Calculated properties

DFT (r2SCAN) gives an O atom (bonded to 2 Ga and 2 Zn; 3.72 Å from the defect) at interstitial H (charge +1; as a hydroxyl; nearest metals Ga at 2.4 Å, Ga at 2.4 Å, Ga at 2.4 Å, Ga at 2.5 Å and Ga at 2.9 Å) in amorphous gallium zinc oxide with an atomic Ga:Zn ratio of 5:1 (remark: not checked against measurements; a learned potential made the glass; without the cell's charged background, about 0.2 eV higher per unit of positive charge; with the core hole its sign may differ) an initial-state O 1s binding energy relative to the average for oxygen in the defect-free film of 0.24 eV and an O 1s binding energy shift in the initial-state approximation, relative to the same atom without the defect of 0.11 eV. DFT (r2SCAN) gives an O atom (bonded to 2 Ga and 1 Zn; 3.12 Å from the defect) at an O vacancy (charge +2; the missing O was bonded to 2 Ga and 2 Zn; nearest metals Ga at 2.2 Å, Zn at 2.4 Å, Zn at 2.5 Å, Ga at 2.6 Å and Ga at 3.2 Å) in amorphous gallium zinc oxide with an atomic Ga:Zn ratio of 1:1 (remark: not checked against measurements; a learned potential made the glass; without the cell's charged background, about 0.2 eV higher per unit of positive charge; with the core hole its sign may differ) an initial-state O 1s binding energy relative to the average for oxygen in the defect-free film of -0.21 eV and an O 1s binding energy shift in the initial-state approximation, relative to the same atom without the defect of -0.41 eV. DFT (r2SCAN) gives an O atom (bonded to 3 Ga; to 1 In and 2 Ga without the defect; 2.46 Å from the defect) at an O vacancy with two H 4.0 and 5.8 Å away (charge +2; as one H on metal and a hydroxyl; the missing O was bonded to 3 Ga; the metals nearest to the vacant site are Ga at 2.1 Å, Ga at 2.2 Å, Ga at 2.6 Å, Ga at 2.8 Å and Ga at 3.0 Å) in amorphous In-Ga oxide (In:Ga = 1:5) (remark: not checked against measurements; a learned potential made the glass; includes a lasting rearrangement of the glass; without the cell's charged background, about 0.2 eV higher per unit of positive charge; with the core hole its sign may differ) an initial-state O 1s binding energy relative to the average for oxygen in the defect-free film of 1.02 eV and an O 1s binding energy shift in the initial-state approximation, relative to the same atom without the defect of 0.77 eV. DFT (r2SCAN) gives an O atom (bonded to 2 Ga and 1 Zn; 3.23 Å from the defect) at an O vacancy (charge +2; the missing O was bonded to 2 Ga and 2 Zn; nearest metals Zn at 2.1 Å, Ga at 2.5 Å, Zn at 2.5 Å, Ga at 3.3 Å and Ga at 3.3 Å) in amorphous In-Ga-Zn oxide (In:Ga:Zn = 1:3:6) (remark: not checked against measurements; a learned potential made the glass; includes a lasting rearrangement of the glass; without the cell's charged background, about 0.2 eV higher per unit of positive charge; with the core hole its sign may differ) an initial-state O 1s binding energy relative to the average for oxygen in the defect-free film of 0.33 eV and an O 1s binding energy shift in the initial-state approximation, relative to the same atom without the defect of -0.17 eV. DFT (r2SCAN) gives an O atom (of a hydroxyl; neighbours In at 2.13 Å (which has 5 O), In at 2.16 Å (5 O); H at 0.983 Å; 0.98 Å from the defect) at interstitial H (charge -1; as a hydroxyl; nearest metals In at 2.4 Å, In at 2.7 Å, In at 2.7 Å, In at 3.0 Å and Ga at 3.2 Å) in amorphous mixed oxide of indium, gallium and zinc in the atomic proportions 3:1:1 (remark: not checked against measurements; a learned potential made the glass; the structure isn't a minimum in HSE06; it may ionize in a larger cell; metals trap two of the electrons, and in HSE06 such forms are almost never as stable as charge +1; without the cell's charged background, about 0.2 eV higher per unit of positive charge; with the core hole its sign may differ) an initial-state O 1s binding energy relative to the average for oxygen in the defect-free film of 0.74 eV and an O 1s binding energy shift in the initial-state approximation, relative to the same atom without the defect of 1.05 eV. DFT (r2SCAN) gives an O atom (bonded to 1 In and 2 Ga; 2.58 Å from the defect) at interstitial H (charge -1; as H on metal; nearest metals In at 1.8 Å, In at 1.9 Å, Ga at 2.9 Å, Ga at 3.0 Å and Ga at 3.1 Å) in amorphous mixed oxide of indium, gallium and zinc in the atomic proportions 3:2:1 (remark: not checked against measurements; a learned potential made the glass; usually not the lowest form at this charge; includes a lasting rearrangement of the glass; without the cell's charged background, about 0.2 eV higher per unit of positive charge; with the core hole its sign may differ) an initial-state O 1s binding energy relative to the average for oxygen in the defect-free film of -0.06 eV and an O 1s binding energy shift in the initial-state approximation, relative to the same atom without the defect of -0.15 eV. DFT (r2SCAN) gives an O atom (bonded to 4 In; 2.89 Å from the defect) at an O vacancy holding one H (charge +1; as H on metal; the missing O was bonded to 1 In and 2 Zn; nearest metals Zn at 1.9 Å, In at 1.9 Å, Zn at 2.4 Å, In at 3.4 Å and In at 3.5 Å) in amorphous indium zinc oxide with an atomic In:Zn ratio of 2:1 (remark: not checked against measurements; a learned potential made the glass; without the cell's charged background, about 0.2 eV higher per unit of positive charge; with the core hole its sign may differ) an initial-state O 1s binding energy relative to the average for oxygen in the defect-free film of 0.41 eV and an O 1s binding energy shift in the initial-state approximation, relative to the same atom without the defect of 0.18 eV. DFT (r2SCAN) gives an O atom (bonded to 2 In and 1 Zn; 3.55 Å from the defect) at interstitial H (charge -1; as a hydroxyl; nearest metals Zn at 2.6 Å, Zn at 2.6 Å, In at 2.6 Å, In at 2.6 Å and Ga at 2.7 Å) in amorphous mixed oxide of indium, gallium and zinc in the atomic proportions 5:1:3 (remark: not checked against measurements; a learned potential made the glass; metals trap two of the electrons, and in HSE06 such forms are almost never as stable as charge +1; includes a lasting rearrangement of the glass; without the cell's charged background, about 0.2 eV higher per unit of positive charge; with the core hole its sign may differ) an initial-state O 1s binding energy relative to the average for oxygen in the defect-free film of 0.05 eV and an O 1s binding energy shift in the initial-state approximation, relative to the same atom without the defect of -0.07 eV. DFT (r2SCAN) predicts that an O atom (neighbours Ga at 1.75 Å (which has 4 O), Ga at 1.80 Å (4 O); 2.48 Å from the defect) at an O vacancy holding two H (charge 0; as two H on metals; the missing O was bonded to 3 Ga; nearest metals Ga at 1.9 Å, Ga at 2.2 Å, Ga at 2.6 Å, Ga at 2.7 Å and Ga at 2.9 Å) in non-crystalline Ga2O3 (remark: not checked against measurements; a learned potential made the glass; with the core hole its sign may differ) has an initial-state O 1s binding energy relative to the average for oxygen in the defect-free film of -0.96 eV and an O 1s binding energy shift in the initial-state approximation, relative to the same atom without the defect of -1.41 eV. DFT (r2SCAN) gives an O atom (bonded to 2 Ga and 1 Zn; 3.58 Å from the defect) at interstitial H (charge -1; as a hydroxyl; nearest metals Zn at 2.4 Å, Zn at 2.5 Å, Zn at 2.6 Å, Zn at 2.6 Å and Ga at 3.2 Å) in amorphous gallium zinc oxide with an atomic Ga:Zn ratio of 1:2 (remark: not checked against measurements; a learned potential made the glass; metals trap two of the electrons, and in HSE06 such forms are almost never as stable as charge +1; includes a lasting rearrangement of the glass; without the cell's charged background, about 0.2 eV higher per unit of positive charge; with the core hole its sign may differ) an initial-state O 1s binding energy relative to the average for oxygen in the defect-free film of 0.07 eV and an O 1s binding energy shift in the initial-state approximation, relative to the same atom without the defect of 0.09 eV. DFT (r2SCAN) predicts that an O atom (bonded to 1 Ga and 3 Zn; 2.54 Å from the defect) at an O vacancy (charge +2; the missing O was bonded to 1 Ga and 2 Zn; nearest metals Ga at 1.8 Å, Zn at 2.1 Å, Zn at 2.5 Å, Zn at 3.2 Å and Zn at 3.6 Å) in amorphous gallium zinc oxide with an atomic Ga:Zn ratio of 1:5 (remark: not checked against measurements; a learned potential made the glass; without the cell's charged background, about 0.2 eV higher per unit of positive charge; with the core hole its sign may differ) has an initial-state O 1s binding energy relative to the average for oxygen in the defect-free film of 0.41 eV and an O 1s binding energy shift in the initial-state approximation, relative to the same atom without the defect of 0.18 eV. DFT (r2SCAN) gives an O atom (bonded to 1 In and 2 Ga; 2.76 Å from the defect) at an O vacancy (charge 0; the missing O was bonded to 1 In and 2 Ga; nearest metals Ga at 1.3 Å, In at 1.9 Å, Ga at 2.0 Å, Zn at 3.3 Å and Ga at 3.4 Å) in amorphous In-Ga-Zn oxide (In:Ga:Zn = 1:4:1) (remark: not checked against measurements; a learned potential made the glass; with the core hole its sign may differ) an initial-state O 1s binding energy relative to the average for oxygen in the defect-free film of 0.07 eV and an O 1s binding energy shift in the initial-state approximation, relative to the same atom without the defect of -0.19 eV. DFT (r2SCAN) predicts that an O atom (bonded to 1 In and 2 Ga; 2.60 Å from the defect) at an O vacancy (charge +2; the missing O was bonded to 1 In and 2 Ga; nearest metals Ga at 1.8 Å, Ga at 2.3 Å, In at 2.5 Å, In at 3.1 Å and In at 3.4 Å) in amorphous indium gallium oxide with an atomic In:Ga ratio of 1:1 (remark: not checked against measurements; a learned potential made the glass; without the cell's charged background, about 0.2 eV higher per unit of positive charge; with the core hole its sign may differ) has an initial-state O 1s binding energy relative to the average for oxygen in the defect-free film of -0.08 eV and an O 1s binding energy shift in the initial-state approximation, relative to the same atom without the defect of 0.12 eV. DFT (r2SCAN) predicts that an O atom (bonded to 2 In and 2 Zn; 3.61 Å from the defect) at an O vacancy (charge +2; the missing O was bonded to 4 Zn; nearest metals Zn at 2.0 Å, Zn at 2.4 Å, Zn at 2.8 Å, Zn at 2.8 Å and Zn at 3.1 Å) in amorphous indium zinc oxide with an atomic In:Zn ratio of 1:2 (remark: not checked against measurements; a learned potential made the glass; includes a lasting rearrangement of the glass; without the cell's charged background, about 0.2 eV higher per unit of positive charge; with the core hole its sign may differ) has an initial-state O 1s binding energy relative to the average for oxygen in the defect-free film of -0.15 eV and an O 1s binding energy shift in the initial-state approximation, relative to the same atom without the defect of 0.48 eV.